Q: What does LAK on r2SCAN geometries give for a Ga atom (bonded to 4 O; 3.38 Å from the defect) at an O vacancy holding two H (charge +2; as one H on metal and a hydroxyl; the missing O was bonded to 2 In and 2 Ga; nearest metals Ga at 1.9 Å, Ga at 2.4 Å, In at 2.5 Å, In at 3.0 Å and In at 3.4 Å) in amorphous oxide with a metal composition of In:Ga:Zn = 2:3:1 (remark: such values missed their lab check; a learned potential made the glass; the sign means little, as η is near 1)?
A: The quadrupole interaction constant C_Q of the ⁷¹Ga nucleus is -19.6 MHz.

Task: estimate the transition-state theory on ωB97M-V//r2SCAN+rVV10 result for the reaction N2H4(g) → N2H3* + H* (dissociative adsorption; N2H3 goes to the Ga atom and H to the N atom) at two top atoms that face each other across a trough (bare Ga and bare N) on clean GaN(10-10) surface (cell cross-section 1.32 nm² parallel to the surface) (remark: r2SCAN+rVV10 missed its lab check on barriers).
Answer: log10 of the rate coefficient in s⁻¹ for crossing the barrier out of the adsorbed state at 700 °C 12.2, log10 of the rate coefficient in s⁻¹ for crossing the barrier out of the adsorbed state at 900 °C 12.4 and log10 of the rate coefficient in s⁻¹ for crossing the barrier out of the adsorbed state at 1100 °C 12.5

Task: estimate the RPBE on r2SCAN geometries result for Ta on Mo's site in MoN (Pnma) (rich limits set by the pure elements or spontaneous vacancies, ignoring other compounds) (remark: not checked against measurements; the perfect host can distort, which makes this less sure).
Answer: defect formation energy of dissolved Ta, Mo-rich chemical potentials, bulk Ta reference -1.07 eV and defect formation energy of dissolved Ta, N-rich chemical potentials, bulk Ta reference -1.51 eV

Task: estimate the rev-vdW-DF2 result for a 6-layer WS$_{2}$ film with layer sequence AbA BcB AbA BcB CaC AbA (anion sites in capitals, lettered from the bottom) (stacking listed bottom to top, anions in uppercase) (remark: not checked against measurements).
Answer: computed VBM–CBM gap 1.0 eV

Q: What does HISS give for In on Ge's site next to N on Ge's site in diamond-cubic Ge (Fd-3m) (net spin 0 μB at charge 0 and 1 μB at charge -1) (remark: depends on the cell's size; such barriers missed their lab check, and real ones can be far lower)?
A: The Marcus-theory energy barrier to electron capture, initial charge 0 is 0.07 eV.

Q: What does PBE0-D3(BJ)//ωB97X-D3(BJ) give for the gas-phase ligand exchange GeCl4 + Ga(CH3)3 → GeCl3CH3 + Ga(CH3)2Cl (remark: not checked against measurements)?
A: The ΔH$_{rxn}$ at 298 K is -102.0 kJ mol⁻¹.

Q: What does PBE0-D3(BJ)/SMD//B3LYP-D4 give for the aqueous cleavage of the Si-Si bond of SiH2(OH)-SiH3 (a cluster model of silicon) by F⁻ with NH4⁺ (3 further explicit waters, etchant at 1 mol/L, its parts already together, associative path) (remark: this method missed its lab check)?
A: The Gibbs energy change ΔG for forming the prereaction complex from the separated reactants at 25 °C is 13.7 kJ mol⁻¹, the Gibbs free energy of the first transition state (Si-F bond formation) relative to the separated reactants at 25 °C is 45.0 kJ mol⁻¹, the relative Gibbs energy of intermediate 1 (adduct, 25 °C, separated reactants = 0) is 31.0 kJ mol⁻¹, the ΔG$_{TS2}$ (Si-Si breaking, T = 25 °C, relative to the free reactants) is 59.7 kJ mol⁻¹, the G(INT2) − G(separated reactants) at 25 °C (bond broken, new group on the center) is 45.9 kJ mol⁻¹ and the free energy of the product complex with respect to the isolated reactants at 25 °C is -65.4 kJ mol⁻¹.

Q: What does PBEsol on rescaled r2SCAN geometries give for an extra N atom in amorphous W4N (mean over cells, without zero-point energy) (remark: not checked against measurements; the glass itself settled at a site, which makes this unsure; a learned potential made the glass)?
A: The dissolution energy per atom from gaseous N$_{2}$ at the most stable site is -1.59 eV.